formula & space group & case & theory & remark & result \\
\hline
tetragonal SrCuAsF & P4/nmm & - & HSEsol & - & volume 17.6 Å³/atom \\
rhombohedral HgAsP & R3m & - & HSE & - & computed band gap 0.56 eV \\
Ruddlesden-Popper Ba$_{2}$SnO$_{4}$ & I4/mmm & +1% [001] uniaxial strain, lateral dimensions fixed & r²SCAN & - & energy relative to the unstrained cell 0.789 meV/atom; uniaxial stress, positive in tension 1.876 GPa \\
cubic SrH$_{2}$ & Fm-3m & - & GGA-PBEsol & - & shear modulus (Hill average) 25.60 GPa; Young's modulus (Hill average) 62.77 GPa; elastic constant C11 72.22 GPa; elastic constant C12 21.10 GPa; elastic constant C44 25.63 GPa; highest zone-centre vibration of the computed cell 1002 cm⁻¹ \\
trigonal Er$_{2}$O$_{2}$S & P-3m1 & - & HISS & - & largest spin moment on one atom 2.970 μB \\
alpha-VIr & Cmmm & uniaxial strain ε = +1.2% along [010] & MS2 & - & density of states within about 0.2 eV of the Fermi level 0.535 states/eV per atom; mean Fermi velocity 2.982 10⁵ m/s \\
cubic CsKTa$_{2}$O$_{6}$ & Fm-3m & - & GGA-PBEsol & doubtful & hole mass (harmonic mean over directions) 1.414 m_e \\
elpasolite Rb2NaAlF6 & Fm-3m & - & GGA-PBEsol & - & mean electron effective mass 0.49 m_e \\
NaAlSe2 & C2 & - & rSCAN & doubtful: it includes the strain energy of another functional's geometry & formation energy -1.19 eV/atom \\
trigonal NiCu$_{3}$Ag$_{2}$ & P-3m1 & uniaxial strain ε = +2% along [0001] & r²SCAN & - & mean transverse strain -0.556 % \\
rhombohedral Sr$_{2}$RuGa & R3m & - & PBEsol+DMFT & - & computed band gap 0.00 eV \\
orthorhombic AlNbO$_{4}$ & Pnc2 & +2.4% [100] uniaxial strain, lateral dimensions fixed & vdW-DF-cx & - & energy relative to the unstrained cell 6.354 meV/atom; uniaxial stress, positive in tension 8.776 GPa \\